Formula; Theory; Binding energy of CO [kJ mol⁻¹]; Binding energy of N₂ [kJ mol⁻¹]; Binding energy of CO₂ [kJ mol⁻¹]; Restricting pore diameter [angstrom]
copper bound at the aluminum site in silica of OFF topology with 4 Ge; r2SCAN-D4; 147; 71.5; 44.7; 5.8